First-principles data

Calculations on the reaction O-W(NtBu)2(NMe2)* + NH2 → O-W(NtBu)2(NMeCH2)* + NH3 (hydrogen abstraction by a radical; following O-H* + W(NtBu)2(NMe2)2 → O-W(NtBu)2(NMe2)* + HNMe2; the grafted W is bonded to one O of the surface) on OH-terminated α-cristobalite SiO$_{2}$(101) with 4.9 OH nm⁻² as single silanols (periodic cell with a 1.63 nm² cross section) with transition-state theory on r2SCAN+rVV10 (remark: not checked against measurements; depends by tenths of an eV on whether the radical is hydrogen-bonded; depends on whether the radical takes a hydrogen bond) yield a base-10 logarithm of the forward reaction rate constant (s⁻¹) from the adsorbed complex at 300 °C of 11.2.
With transition-state theory on rev-vdW-DF2//r2SCAN+rVV10, we obtain for the reaction SiH(NMe2)3 → SiH(NMe2)2* + NMe2* (dissociative adsorption) on bare Si(100), with buckled dimers (p(2×2)) (1.18 nm² cell) (remark: r2SCAN+rVV10 missed its lab check on barriers) a base-10 logarithm of the forward reaction rate constant (s⁻¹) from the adsorbed complex at 100 °C of 7.7, a base-10 logarithm of the forward reaction rate constant (s⁻¹) from the adsorbed complex at 200 °C of 8.8, a base-10 logarithm of the forward reaction rate constant (s⁻¹) from the adsorbed complex at 300 °C of 9.5 and a base-10 logarithm of the forward reaction rate constant (s⁻¹) from the adsorbed complex at 400 °C of 10.1.